GGA-PBEsol gives a (100) slab of D022 ZrAl3 (7.9 Å film) a vacuum work function of 4.24 eV. Experiment gives ZrAl3 (phase not stated) a work function of 3.31 eV (1400 K, approximate).

r2SCAN+rVV10 gives an ultrathin sheet of CdI2-type FeBr2 (1 layer) a vacuum work function of 5.23 eV.

GGA-PBE predicts that a (010) slab of TaWMo [No. 42] (6.9 Å film) has a vacuum work function of 4.77 eV.

LDA gives a (10-11) slab of OsPt4 [No. 166] (9.5 Å film) a vacuum work function of 5.79 eV.